Calculated properties

Formula  Space group  System  experimental value  Theory  Remark  Result
famatinite-type InGa₃P₄  -  neutral P-on-Ga antisite defect (site 1 of 2), supercell size: 32 atoms  -  r2SCAN  -  mean outward shift of the defect site's first shell of neighbours 0.003 Å; largest shift of a host atom 0.042 Å
YSeF  P4/nmm  (101) surface, 10.1 Å film  -  HSE06  -  ionization energy 4.83 eV
MnFe₃Co  Imm2  (110) surface plane, 6.0 Å thick film  -  mBEEF  doubtful  work function 4.87 eV
TiS  P6̄m2  Re on the Ti site, site fraction 1/18  -  SCAN+rVV10  -  density of states within about 0.4 eV of the Fermi level 0.374 states/eV per atom
YCu₂O₄  I4₁/a  -  -  r2SCAN  -  volume 10.9 Å³ per atom
SrCa2In2Ge  Cmcm  neutral In vacancy, 36-atom cell, from the pure elements  -  r2SCAN  -  formation energy 1.52 eV
NiAg₂Zn₅  I4/mmm  (100) surface plane, 4.0 Å thick film  -  r2SCAN  -  surface energy 1.11 J/m²
K5LiSb2  R-3m  -  -  PBEsol  -  electron effective mass 0.14 electron masses
Al₃BP₂As₂  R3m  -  -  r2SCAN  -  lattice constant a 3.793 Å; lattice constant c 37.57 Å
MgTiIrPt  I4̄m2  (100) surface plane, 10.3 Å thick film  -  r²SCAN+SOC  doubtful: it includes the strain energy of another functional's geometry  surface energy 2.13 J/m²
D019 WIr₃  P6₃/mmc  -  -  PET-OMat-S (machine-learned potential)  -  elastic constant C44 170.0 GPa; Poisson's ratio (Hill average) 0.258; longitudinal speed of sound in a polycrystal 5.291 km/s; transverse speed of sound in a polycrystal 3.022 km/s; elastic Debye temperature 408.1 K
alpha-cristobalite SiO₂  P4₁2₁2  (001) surface plane, 7.0 Å thick film  SiO2 (amorphous): ionisation energy 9.4 eV  SCAN+rVV10  -  ionization energy 8.39 eV
RuBi₂O₆  C2/m  Ge on the Bi site (8-fold site), site fraction 1/8  -  r²SCAN+rVV10  -  substitution energy -0.24 eV
Ca₄Bi₂AsPO₁₂  Cm  -  -  MACE-MPA-0+D3(BJ) (machine-learned potential)  -  transverse speed of sound in a polycrystal 2.593 km/s; elastic Debye temperature 353.8 K
SrCaAgBi  F-43m  -  -  PBEsol  -  calculated gap between filled and empty levels 0.101 eV; calculated widest gap near the Fermi level 0.213 eV
Nb₃CN₂  P6̄2m  (101̄0) surface plane, 17.8 Å thick film  -  N12  -  density of states within about 0.2 eV of the Fermi level 0.511 states/eV per atom
CaCo₂SiGe  I4mm  neutral Ge vacancy defect, supercell size: 25 atoms  -  mBEEF  -  density of states within about 0.4 eV of the Fermi level 0.559 states/eV per atom
Cs₂LaLuS₄  P3̄m1  neutral interstitial H, supercell size: 32 atoms  -  r²SCAN+rVV10  -  net spin moment of the cell 1 μB; largest spin moment on one atom 0.155 μB
HgGaTeI  P3m1  -  -  mBEEF  doubtful: it includes the strain energy of another functional's geometry  formation energy -0.39 eV per atom
Pt₄S₃Se₅  -  Bi on the Pt site (site 4 of 4) in a sheet, 25% Bi substitution  -  vdW-DF2  doubtful  net spin moment of the cell 0.407 μB; largest spin moment on one atom 0.068 μB
ZrTeSe  Cm  -  -  MACE-MPA-0 (machine-learned potential)  -  volume 24.8 Å³ per atom
L12 Fe₃Ni  Pm3̄m  (111) surface plane, 8.0 Å thick film  -  PBEsol  -  surface energy 2.57 J/m²
AgInS₂  Pmn2₁  -  -  PBEsol  -  density of states within about 0.4 eV of the Fermi level 0.080 states/eV per atom
TiV₅Sn₂  P4̄m2  Ge on the Sn site, site fraction 1/8  -  LDA  -  density of states within about 0.4 eV of the Fermi level 1.420 states/eV per atom